{"compound": "Al2Ti5N3", "space_group": "R-3m", "system": "(0001) surface, ending in Ti over N and Ti and, on the other side, ending in Al over Ti, N and Ti", "method": "DFT (r2SCAN)", "mean surface energy [J/m²]": 2.44, "mean tensile surface stress averaged over directions [N/m]": 1.2}
{"compound": "Zn4CdSe5", "space_group": "I-4m2", "system": "In_Cd defect, in the growth that favours it most", "method": "r²SCAN with HSE06 band edges", "formation energy with Fermi level at valence band top (charge +1) [eV]": -1.17, "formation energy with Fermi level at valence band top (charge 0) [eV]": 0.92, "formation energy with Fermi level at valence band top (charge -1) [eV]": 3.51}
{"compound": "SbAsO4", "space_group": "P21/m", "system": "Sn_Sb defect, in the growth that favours it most", "method": "r²SCAN+rVV10 with HSE06 band edges", "formation energy with Fermi level in mid gap [eV]": 1.37}
{"compound": "Cu2Al2Te3Se", "space_group": "C2", "system": "Cr on Cu's site", "method": "hybrid DFT (HSE06)", "transition level above valence band (+1/0) [eV]": 0.37, "transition level below conduction band (+1/0) [eV]": 1.68}
{"compound": "Sr2MgWO6", "space_group": "I4/m", "system": "Li on Mg's site, in the growth that favours it most", "method": "r²SCAN with HSE06 band edges", "formation energy with Fermi level at valence band top (charge +2) [eV]": -0.45, "formation energy with Fermi level at valence band top (charge -1) [eV]": 2.06}
{"compound": "cubic ruthenium diselenide", "system": "(110) face, outermost layer Se, subsurface Ru2Se2", "method": "DFT (r2SCAN)", "outer atoms move out from slab middle (Se) [Å]": -0.12}
{"compound": "hafnium silicate", "space_group": "I41/amd", "system": "v_Hf–Ti_Hf", "method": "hybrid DFT (HSE06)", "net spin moment (charge 0) [μB]": 0, "net spin moment (charge -2) [μB]": 0}
{"compound": "orthorhombic dimolybdenum carbide", "system": "dilute limit of Cu doping", "method": "DFT (r2SCAN)", "remark": "it replaces Mo", "heat of solution at saturation [eV]": 1.55, "change of volume [Å³ per solute atom]": -1.9}
{"compound": "Li5Tl2", "space_group": "R-3m", "system": "neutral Tl vacancy, Tl-rich", "method": "DFT (r2SCAN)", "formation energy [eV]": 1.2}
{"compound": "cubic diamond (carbon)", "system": "As_C–Al_C", "method": "DFT (r2SCAN)", "lowest energy found relative to the nearest pair (charge 0, 2.52 Å apart) [eV]": -1.46, "lowest energy found relative to the nearest pair (charge 0, 2.95 Å apart) [eV]": -1.40, "lowest energy found relative to the nearest pair (charge 0, 3.56 Å apart) [eV]": -1.05}
{"compound": "scandium monotelluride", "space_group": "P63/mmc", "system": "Sc vacancy diffusion, path: the easiest that leads in all three directions", "method": "r²SCAN on a learned potential's paths", "migration barrier in all three directions [eV]": 2.00}
{"compound": "GeSe0.938Te0.062", "space_group": "Pnma", "system": "random alloy", "method": "hybrid DFT (HSE06)", "calculated band gap [eV]": 1.3}
{"compound": "Zn2HgMgS4", "space_group": "I-42m", "system": "(001) face, outermost layer a half-occupied layer of Zn, subsurface 2 S", "method": "DFT (r2SCAN)", "outer atoms move out from slab middle (Zn) [Å]": -1.07}
{"compound": "Ti7AlN8", "space_group": "Fm-3m", "system": "v_Al⁰ defect, Al-rich", "method": "DFT (r2SCAN)", "unrelaxed formation energy [eV]": 2.76, "change of net moment [μB]": 0.0}
{"compound": "orthorhombic magnesium germanium nitride", "space_group": "Pna21", "system": "Ge_Mg defect", "method": "DD-RSH-CAM", "remark": "further charges may be stable", "transition level above valence band (+2/0) [eV]": 3.76, "transition level below conduction band (+2/0) [eV]": 1.09}
{"compound": "γ-Sr2GeSe4", "system": "Ni_Ge defect", "method": "r²SCAN+rVV10 with HSE06 band edges", "transition level above valence band (+2/+1) [eV]": 0.25, "transition level below conduction band (+2/+1) [eV]": 2.46, "transition level above valence band (+1/0) [eV]": 0.59, "transition level below conduction band (+1/0) [eV]": 2.11, "transition level above valence band (0/-1) [eV]": 0.96, "transition level below conduction band (0/-1) [eV]": 1.74}
{"compound": "Hf5S8", "space_group": "R-3m", "system": "(10-11) face, outermost layer a half-occupied layer of S, subsurface 3 Hf", "method": "DFT (r2SCAN)", "work function [eV]": 4.5}
{"compound": "bytízite (Cu3SbSe3)", "system": "N_Se defect, site 4c at 0.01 0.25 0.36", "method": "r²SCAN with HSE06 band edges", "transition level above valence band (0/-1) [eV]": 0.03, "transition level below conduction band (0/-1) [eV]": 1.29}
{"compound": "NixCo1−xAl (x = 0.733)", "space_group": "Pm-3m", "system": "randomly mixed alloy", "method": "DFT (r2SCAN)", "mean sizes of spin moments in atomic spheres (Co) [μB]": 1.03, "mean sizes of spin moments in atomic spheres (Ni) [μB]": 0.06}
{"compound": "monoclinic germanium phosphide", "space_group": "C2/m", "system": "(20-1) face, outermost layer P, subsurface 2 P, from the bulk band edges", "method": "r²SCAN+rVV10", "electron affinity [eV]": 4.2}
{"compound": "normal spinel Mg2TiO4", "space_group": "Fd-3m", "system": "(111) surface, ending in half a plane of Mg over 4 O, from the bulk band edges", "method": "DFT (r2SCAN)", "ionization potential [eV]": 5.2}
{"compound": "ScY7O12", "space_group": "C2/c", "system": "v_Sc⁰ defect, Sc-rich", "method": "DFT (r2SCAN)", "unrelaxed formation energy [eV]": 15.80, "change of net moment [μB]": 1}
{"compound": "wurtzite GaN", "space_group": "P63mc", "system": "Zn on Ga's site next to a vacancy of N", "method": "DFT (r2SCAN)", "metastable transition level above valence band (+2/+1) [eV]": 0.36, "metastable transition level above valence band (+1/0) [eV]": 0.29}
{"compound": "GaZr3O", "space_group": "Cmcm", "system": "(001) face, outermost layer ZrGa, subsurface Zr and, on the other side, outermost layer Zr, subsurface O", "method": "DFT (r2SCAN)", "mean surface energy [J/m²]": 2.02, "mean tensile surface stress averaged over directions [N/m]": 3.2}